Calculated properties

Formula; Symmetry; Theory; Energy of formation [eV/atom]
BeZnS2; Pmn21; r²SCAN+SOC; -1.10